r2SCAN+rVV10 run on AuGaTe3 (P-1) finished: states at the Fermi level = 0.040 per eV per atom
r²SCAN run on orthorhombic MgAg5Zn2Ga (Cmc21, orthorhombic) finished: states at the Fermi level = 0.29 per eV per atom
r²SCAN run on tetragonal Nb5Pd2 (I4/mmm, tetragonal) finished: states at the Fermi level = 0.88 per eV per atom
r²SCAN run on tetragonal Ba3Au (P4/mmm, tetragonal) finished: states at the Fermi level = 0.73 per eV per atom
r²SCAN run on orthorhombic IrAgZn6 (Pmm2, orthorhombic) finished: states at the Fermi level = 0.28 per eV per atom
r²SCAN run on orthorhombic Ir2In2B (Immm, orthorhombic) finished: states at the Fermi level = 0.29 per eV per atom
r²SCAN run on Sr3Al4 (Cmcm) finished: states at the Fermi level = 0.60 per eV per atom
r²SCAN run on SrPd3Ag2 (P6/mmm) finished: states at the Fermi level = 0.35 per eV per atom
r²SCAN run on monoclinic Y2CuAgSn2 (Pm, monoclinic) finished: states at the Fermi level = 0.13 per eV per atom
r²SCAN run on hexagonal ScAgGa (P63/mmc, hexagonal) finished: states at the Fermi level = 0.59 per eV per atom
r²SCAN run on trigonal VNi2P2 (P-3m1, trigonal) finished: states at the Fermi level = 0.73 per eV per atom
r²SCAN run on tetragonal PdGaAl4 (I41/amd, tetragonal) finished: states at the Fermi level = 0.22 per eV per atom
r²SCAN run on orthorhombic Zr3C (Immm, orthorhombic) finished: states at the Fermi level = 0.79 per eV per atom
r²SCAN run on rhombohedral Nd2Zn17 (R-3m, rhombohedral) finished: states at the Fermi level = 0.20 per eV per atom
r²SCAN run on rhombohedral Ca2YPt9 (R-3m, rhombohedral) finished: states at the Fermi level = 0.57 per eV per atom
r²SCAN run on Y6Ir2O (P21/c) finished: states at the Fermi level = 0.76 per eV per atom
r²SCAN run on Sr2Pd3Ga4Sn (P-4m2) finished: states at the Fermi level = 0.49 per eV per atom
r²SCAN run on orthorhombic Nb2P (Pnma, orthorhombic) finished: states at the Fermi level = 0.52 per eV per atom
r²SCAN run on Pd3Cu2Au6 (P-1) finished: states at the Fermi level = 0.29 per eV per atom
r²SCAN run on hexagonal Ti2Co3Si (P63/mmc, hexagonal) finished: states at the Fermi level = 0.89 per eV per atom
r²SCAN run on hexagonal CaNi3Ge2 (P6/mmm, hexagonal) finished: states at the Fermi level = 0.71 per eV per atom
r²SCAN run on tetragonal Sr2CaPt2 (P4/mbm, tetragonal) finished: states at the Fermi level = 0.20 per eV per atom
r2SCAN+rVV10 run on tetragonal Ca3PuTe4 (P4/mmm, tetragonal) finished: states at the Fermi level = 0.20 per eV per atom
r²SCAN run on tetragonal HfRh4 (I4/m, tetragonal) finished: states at the Fermi level = 0.72 per eV per atom